Simulation summary

compound, space group, theory, result
Pb5Te3I4, "P-1, No. 2", r²SCAN+rVV10, lowest optical phonon frequency ω_opt(Γ) 8 cm-1; maximum zone-center phonon frequency with LO-TO splitting 136 cm-1; mean polar phonon frequency 14 cm-1
Al2MgF8, "C222, No. 21", r²SCAN+rVV10, lowest optical phonon frequency ω_opt(Γ) -76 cm-1; maximum zone-center phonon frequency with LO-TO splitting 774 cm-1
chalcopyrite zinc germanium diphosphide, "I-42d, No. 122", r²SCAN+rVV10, lowest optical phonon frequency ω_opt(Γ) 100 cm-1; maximum zone-center phonon frequency with LO-TO splitting 406 cm-1; mean polar phonon frequency 336 cm-1
ScLiB2C2, "P-6m2, No. 187", r2SCAN, lowest optical phonon frequency ω_opt(Γ) 272 cm-1; maximum phonon frequency ω_max at the Gamma point (no NAC) 1055 cm-1
Ag2LiCs3Te3, "Cmcm, No. 63", r²SCAN+rVV10, lowest optical phonon frequency ω_opt(Γ) 35 cm-1; maximum zone-center phonon frequency with LO-TO splitting 348 cm-1
brannerite-type magnesium metavanadate, "C2/m, No. 12", r²SCAN+rVV10, lowest optical phonon frequency ω_opt(Γ) 173 cm-1; maximum zone-center phonon frequency with LO-TO splitting 1002 cm-1; mean polar phonon frequency 279 cm-1
Ir4Rh4Mg, "I4/mmm, No. 139", r2SCAN, lowest optical phonon frequency ω_opt(Γ) 104 cm-1; maximum phonon frequency ω_max at the Gamma point (no NAC) 318 cm-1
YBi2O3Cl3, C2/m, r²SCAN+D4, lowest optical phonon frequency ω_opt(Γ) 76 cm-1; maximum zone-center phonon frequency with LO-TO splitting 567 cm-1; minimum eigenvalue of the static dielectric tensor 10.12
AgTe, "P2_1/c, No. 14", r²SCAN+rVV10, lowest optical phonon frequency ω_opt(Γ) -12 cm-1; maximum zone-center phonon frequency with LO-TO splitting 165 cm-1
TlKO, "R3m, No. 160", r²SCAN+rVV10, lowest optical phonon frequency ω_opt(Γ) 90 cm-1; maximum zone-center phonon frequency with LO-TO splitting 430 cm-1; lowest IR-active phonon frequency 90 cm-1; zero-frequency birefringence 1.25
Ge3TeI2Br2, "P-3m1, No. 164", r²SCAN+rVV10, lowest optical phonon frequency ω_opt(Γ) -68 cm-1; maximum zone-center phonon frequency with LO-TO splitting 197 cm-1
BaZr(BO3)2, R-3, r2SCAN, lowest optical phonon frequency ω_opt(Γ) 75 cm-1; maximum phonon frequency ω_max at the Gamma point (no NAC) 1254 cm-1
Na2CuP, Cmcm, r²SCAN+rVV10, lowest optical phonon frequency ω_opt(Γ) 109 cm-1; maximum zone-center phonon frequency with LO-TO splitting 400 cm-1; mean polar phonon frequency 154 cm-1
Na4Si3B3O12Cl, "P-43n, No. 218", r²SCAN+rVV10, lowest optical phonon frequency ω_opt(Γ) 75 cm-1; maximum zone-center phonon frequency with LO-TO splitting 1173 cm-1
TlSe-type thallium indium telluride, -, r²SCAN+rVV10, lowest optical phonon frequency ω_opt(Γ) 22 cm-1; maximum zone-center phonon frequency with LO-TO splitting 189 cm-1
Sn2SeBr2, "C2/m, No. 12", r²SCAN+rVV10, lowest optical phonon frequency ω_opt(Γ) -10 cm-1; maximum zone-center phonon frequency with LO-TO splitting 197 cm-1